Sc2Ti2N5H [C2] / HSE / calculated electronic band gap 1.8 eV
Nb₂Mn₄Si₅ [Ibam] / SCAN / magnetic moment per atom 0.0 μ_B/atom
Li2SrBr4 [C2/m] / a learned potential, on a structure that the potential relaxed and DFT didn't / equilibrium volume V_0 from ML force field relaxation only (no DFT relaxation) 29.68 Å³ per atom / E_f (MLIP energy and geometry, not DFT-relaxed) -2.039 eV/atom / machine-learned force field energy above the hull of competing phases (MLFF-optimised geometry, not optimised by DFT) 42 meV per atom
Sr₁₁Pb₄Ti₁₀O₃₅ [I4] / r²SCAN / volume 13 Å³ per atom
Al₂SiSe [R32] / HSE / calculated direct band gap 1.58 eV / bandgap calculated with spin–orbit coupling (SOC) 1.55 eV / mass per unit volume 2.30 g/cm^3 / formation energy with respect to competing phases 220 meV per atom
KZnSiO2(BO3) [P212121] / r²SCAN / B_0 42 GPa
LuScPd [Pnma] / r²SCAN / volume 22 Å³ per atom
Ba₂Fe₂GeO₇ [P2₁] / r2SCAN+U / formation energy -2.3 eV/atom